First-principles data

Experiment gives Zr0.5Ti0.5O2 (orthorhombic, Pbcn) a density of 5.15 g/cm³ (theoretical density from unit cell). According to r2SCAN, ordered Zr₀.₅Ti₀.₅O₂ (P2/c) has a ρ_calc of 4.37 g/cc, a formation energy with respect to competing phases of 50 meV/atom and a cohesive energy of 7.11 eV/atom.
According to r2SCAN, LiSc₁₂(NH)(NH₂)₅F₃₀ (P1) has a ρ_calc of 2.79 g/cc, a formation energy with respect to competing phases of 27 meV/atom and a cohesive energy of 5.26 eV/atom.